Calculated properties

a single Ti adatom at a close-packed step of Pt(100)
functional: transition-state theory on PBEsol with r2SCAN+rVV10's prefactor
remark: the same calculation in r2SCAN+rVV10 missed its lab check on barriers; the adatom is metastable, as it's lower once it enters or rearranges the surface
hopping rate per path along the step edge, at its foot, at 25 °C: 0.00035 s⁻¹
hopping rate per path along the step edge, at its foot, at 100 °C: 0.64 s⁻¹
hopping rate per path along the step edge, at its foot, at 250 °C: 3400 s⁻¹
hopping rate per path along the step edge, at its foot, at 400 °C: 390000 s⁻¹